First-principles data

Calculations on [Au(C3H4N2)(H2O)]⁺ in aqueous solution (linear, singlet, ligand bound by 1 ring N, protonated at ring N; ligand, in any protonation state: pyrazole) with ωB97M-V/SMD//B3LYP-D4 with no outer waters yield a Wiberg index of the bond between gold and the ligand's endocyclic nitrogen of 0.46 and an Au–OH₂ bond order (Wiberg) of 0.28.